a-HfO2 with an OH site density of 6.7 sites/nm², reaction O-H* + Hf(NMe2)4 → O-Hf(NMe2)3* + HNMe2 (Hf(NMe2)4 = tetrakis(dimethylamido)hafnium) at a full inhibitor layer of benzotriazole (bound by benzotriazole + OH* → C6H4N3* + H2O; 4.2 per nm²), less one molecule per cell,, 1.19 nm² of surface per supercell
functional: r2SCAN+rVV10
remark: not checked against measurements; a surface atom is drawn up, over an unknown barrier; one patch of a glass that a learned potential made
energy of the adsorbed products relative to the separated reactants: 0.64 eV
overall reaction energy, separated reactants to separated products: 0.00 eV

amorphous RuO2 film on Ru(0001) bearing 3.8 OH/nm² (model of the native oxide on Ru), reaction MoCl5 → MoCl4* + Cl* at a full inhibitor layer of aniline (bound by aniline + OH* → C6H6N* + H2O; 3.8 per nm²), 1.57 nm² of surface per supercell
functional: r2SCAN+rVV10
remark: not checked against measurements; its electronic state is in doubt; one patch of a glass that a learned potential made
energy of the adsorbed products relative to the separated reactants: -1.09 eV

dried amorphous SiO2, with strained, exposed Si and 1.4 free OH per nm², reaction [C6H5N]H* + Hf(NMe2)4 → [C6H5N]Hf(NMe2)3* + HNMe2 (Hf(NMe2)4 = tetrakis(dimethylamido)hafnium) at a full inhibitor layer of aniline (bound by aniline → C6H6N* + H*; 1.4 per nm²), 1.45 nm² cell
functional: HSE06-D3(BJ)//r2SCAN+rVV10
remark: not checked against measurements; one patch of a glass that a learned potential made; the slab has a lower form
energy of the adsorbed products relative to the separated reactants: -1.42 eV
overall reaction energy, separated reactants to separated products: -0.68 eV

bare Cu(111), reaction [C5H7O2]* + Ru(PhEt)(Et-chd) → [C5H7O2]Ru(PhEt)* + Et-chd (Ru(PhEt)(Et-chd) = (1-ethyl-1,4-cyclohexadiene)(ethylbenzene)ruthenium) at a full inhibitor layer of acetylacetone (enol) (bound by Hacac → C5H7O2* + ½ H2; 2.7 per nm²), less one molecule per cell,, 1.48 nm² cell
functional: rev-vdW-DF2//r2SCAN+rVV10
remark: not checked against measurements
overall reaction energy, separated reactants to separated products: -0.17 eV

bare Ir(111) surface, reaction HfCp(NMe2)3 → C11H22HfN3* + H* (by C-H scission; HfCp(NMe2)3 = (cyclopentadienyl)tris(dimethylamido)hafnium), 1.02 nm² of surface per supercell
functional: optB88-vdW//r2SCAN+rVV10
remark: not checked against measurements
energy of the adsorbed products relative to the separated reactants: -2.89 eV

bare TiN(100), reaction SiMe2(nOct)(NMe2) → C12H28NSi* + H* (by C-H scission, with the H going to the surface's N; SiMe2(nOct)(NMe2) = (dimethylamino)dimethyl(octyl)silane), 1.78 nm² cell
functional: optB88-vdW//r2SCAN+rVV10
remark: not checked against measurements
energy of the adsorbed products relative to the separated reactants: -0.74 eV

bare W(110) surface, reaction Mo(CO)6 → Mo(CO)5* + CO* at a full inhibitor layer of (dimethylamino)dimethyl(octyl)silane (bound by SiMe2(nOct)(NMe2) → SiC11H26N* + CH3*; 1.3 per nm²), less one molecule per cell,, 1.48 nm² of surface per supercell
functional: r2SCAN+rVV10
remark: not checked against measurements
energy of the adsorbed products relative to the separated reactants: -5.59 eV

Si(100)-(2×1), with one H on each dimer atom, carrying the product of Si-H* + Ru(C6H6)(chd) → Si-Ru(C6H6)(chd·H)*, reaction Ru(C6H6)(chd·H)* + H2 → RuH(C6H6)* + chd·H2, 1.18 nm² of surface per supercell
functional: ωB97M-V//r2SCAN+rVV10
remark: not checked against measurements
overall reaction energy, separated reactants to separated products: -0.45 eV

bare Ru(0001) surface, reaction Hf(NMe2)4 → C8H23HfN4* + H* (by C-H scission; Hf(NMe2)4 = tetrakis(dimethylamido)hafnium) at a full inhibitor layer of butyl(dimethylamino)dimethylsilane (bound by SiMe2(nBu)(NMe2) → SiC8H20N* + ½ H2; 1.9 per nm²), less one molecule per cell,, 1.57 nm² of surface per supercell
functional: optB88-vdW//r2SCAN+rVV10
remark: not checked against measurements; no path to this product was searched; the inhibitors move aside, over an unknown barrier
energy of the adsorbed products relative to the separated reactants: -2.30 eV

Mo native oxide, modeled as a-MoO3 with 4.1 OH/nm², reaction O-H* + MoO2Cl2 → O-MoO2Cl* + HCl at a full inhibitor layer of ethanol (bound by EtOH + OH* → C2H5O* + H2O; 3.4 per nm²), less one molecule per cell,, 1.46 nm² of surface per supercell
functional: r2SCAN+rVV10
remark: not checked against measurements; one patch of a glass that a learned potential made
energy of the adsorbed products relative to the separated reactants: -0.34 eV

amorphous Al2O3 with 7.2 OH per nm², reaction O-H* + GaCl3 → O-GaCl2* + HCl at a full inhibitor layer of aniline (bound by aniline + OH* → C6H6N* + H2O; 4.5 per nm²), 1.11 nm² cell
functional: optB88-vdW//r2SCAN+rVV10
remark: not checked against measurements; one patch of a glass that a learned potential made; the slab has a lower form
energy of the adsorbed products relative to the separated reactants: 0.10 eV
overall reaction energy, separated reactants to separated products: -0.33 eV

bare Pt(111) surface, reaction [C4H7O]* + Hf(NMe2)4 → NMe2* + [C4H7O]Hf(NMe2)3* (Hf(NMe2)4 = tetrakis(dimethylamido)hafnium) at a full inhibitor layer of butanal (bound by butanal → C4H7O* + ½ H2; 5.4 per nm²), less one molecule per cell,, 1.67 nm² of surface per supercell
functional: r2SCAN+rVV10
remark: not checked against measurements; the reference layer relaxed to a lower form
energy of the adsorbed products relative to the separated reactants: -0.03 eV

(0001) surface of wurtzite CoO bearing 5.7 bridging OH groups per square nanometre, representing cobalt native oxide, reaction [C2H5O]* + Hf(NMe2)4 → NMe2* + [C2H5O]Hf(NMe2)3 (Hf(NMe2)4 = tetrakis(dimethylamido)hafnium) at a full inhibitor layer of ethanol (bound by EtOH + OH* → C2H5O* + H2O; 5.7 per nm²), less one molecule per cell,, 1.40 nm² of surface per supercell
functional: r2SCAN+rVV10
remark: not checked against measurements; other bonds change too
overall reaction energy, separated reactants to separated products: 0.15 eV

β-Si3N4(0001) with 6.0 Si-H and 6.0 NH per nm², reaction Si-H* + MoCl5 → Si-Cl* + MoHCl4, 1.50 nm² cell
functional: optB88-vdW//r2SCAN+rVV10
remark: not checked against measurements
energy of the adsorbed products relative to the separated reactants: -0.76 eV
overall reaction energy, separated reactants to separated products: -0.21 eV
energy of desorption of the volatile product: 0.55 eV

bare Co(0001), reaction CoCp(CO)2 → Co(C5H5)(CO)* + CO* (CoCp(CO)2 = dicarbonyl(cyclopentadienyl)cobalt) at a full inhibitor layer of acetylacetone (enol) (bound by Hacac → C5H7O2* + ½ H2; 2.7 per nm²), 1.47 nm² cell
functional: rev-vdW-DF2//r2SCAN+rVV10
remark: not checked against measurements; the inhibitors move aside, over an unknown barrier
energy of the adsorbed products relative to the separated reactants: -0.93 eV

hydroxylated hexagonal La2O3(0001), with 10.0 OH per nm², reaction O-H* + Hf(NMe2)4 → O-Hf(NMe2)3* + HNMe2 (Hf(NMe2)4 = tetrakis(dimethylamido)hafnium) at a full inhibitor layer of aniline (bound by aniline + OH* → C6H6N* + H2O; 3.3 per nm²), 1.20 nm² cell
functional: r2SCAN+rVV10
remark: not checked against measurements; a product has no bond to the surface, and might desorb; a surface atom is drawn up, over an unknown barrier; the slab has a lower form; the surface has many forms, and lower ones may exist
energy of the adsorbed products relative to the separated reactants: 1.29 eV

bare Rh(111) surface, reaction SiMe3(NMe2) → SiMe3* + NMe2* (SiMe3(NMe2) = (dimethylamino)trimethylsilane), 0.99 nm² of surface per supercell
functional: r2SCAN+rVV10
remark: not checked against measurements; r2SCAN+rVV10's magnetism here may be an artefact
energy of the adsorbed products relative to the separated reactants: -1.86 eV

hydroxylated (0001) surface of wurtzite ZnO with 5.6 bridging OH groups per nm², reaction O-[C3H9Si]* + HfCl4 → O-HfCl3* + [C3H9Si]Cl at a full inhibitor layer of (dimethylamino)trimethylsilane (bound by SiMe3(NMe2) + H* → SiC3H9* + C2H7N; 2.8 per nm²), less one molecule per cell,, 1.44 nm² of surface per supercell
functional: HSE06-D3(BJ)//r2SCAN+rVV10
remark: not checked against measurements; other bonds change too; the polar slab has an unscreened field
energy of the adsorbed products relative to the separated reactants: -1.98 eV
overall reaction energy, separated reactants to separated products: -1.73 eV

bare Mo(110) surface, reaction AlCl3 → AlCl2* + Cl* at a full inhibitor layer of (dimethylamino)trimethylsilane (bound by SiMe3(NMe2) → SiC5H14N* + ½ H2; 2.0 per nm²), 1.54 nm² of surface per supercell
functional: r2SCAN+rVV10
remark: not checked against measurements; other bonds change too; the inhibitors move aside, over an unknown barrier
energy of the adsorbed products relative to the separated reactants: -3.12 eV

bare Ta(110) surface, reaction RuO4 → Ru* + O* + O* + O* + O* (in which further bonds part too), 1.23 nm² of surface per supercell
functional: rev-vdW-DF2//r2SCAN+rVV10
remark: not checked against measurements; other bonds change too
energy of the adsorbed products relative to the separated reactants: -15.48 eV

(0001)-oriented 4H-SiC whose topmost Si atoms each carry one OH, reaction O-H* + Ru(dmbd)(CO)3 → O-Ru(CO)3(dmbd·H)* (Ru(dmbd)(CO)3 = tricarbonyl(2,3-dimethylbutadiene)ruthenium), 0.98 nm² of surface per supercell
functional: r2SCAN+rVV10
remark: not checked against measurements; on the hexagonally stacked one of this polytype's two terraces
energy of the adsorbed products relative to the separated reactants: 0.73 eV

Ge(100)-(2×1), with one H on each dimer atom, reaction Ge-H* + MoF6 → Ge-MoF5* + HF, 1.28 nm² cell
functional: r2SCAN+rVV10
remark: not checked against measurements
overall reaction energy, separated reactants to separated products: 0.23 eV